## solid Cr(C8H12BN)(CO)3 (C8H12BN has SMILES C1=CB2CCCCN2C=C1), molecular crystal, space group P21/c, 4 formula units per primitive cell
rev-vdW-DF2 results
shortest non-bonded Cr...O distance between molecules: 4.26 angstrom